Computed values

[r2SCAN meta-GGA] ordered CuIn₀.₅Al₀.₅Te₂(100) surface [I-42m], 6.1 Å thin film: specific surface energy = 0.51 J m-2
[WC] Sc₆Te₂Se [C2/m], neutral interstitial selenium, 27 atoms per supercell, pure elements as reference (remark: doubtful: it includes the strain energy of another functional's geometry): defect formation enthalpy ΔHf = -1.54 eV